DFT results

Crystal & Theory & Calculated smallest direct gap [eV] & experimental value \\
\hline
monoclinic InGaO3 & HSE06@PBE & 3.467 & band gap = 3.3 eV (β-Ga2O3 type, approximate) \\